DFT results

GAM gives TiAl2Cu2 (R-3m) (remark: doubtful: it includes the strain energy of another functional's geometry) a ΔE_mix vs. I4/m TiCu4 and I4/m TiAl4 of -35.25 meV/atom.